First-principles data

With r2SCAN meta-GGA, we obtain for MgFeTi4O10 (space group Amm2, No. 38) (temperature: 300) (remark: without scattering by spins) a lattice thermal conductivity in its best direction at 300 K by the Boltzmann equation in r2SCAN of 7.63 W/(m K), a mean lattice thermal conductivity with one isotope of each element at 300 K by the Boltzmann equation in r2SCAN of 6.83 W/(m K), a lattice thermal conductivity along a at 300 K by the Boltzmann equation in r2SCAN of 6.06 W/(m K), a lattice thermal conductivity along b at 300 K by the Boltzmann equation in r2SCAN of 7.63 W/(m K) and a lattice thermal conductivity along c at 300 K by the Boltzmann equation in r2SCAN of 6.74 W/(m K).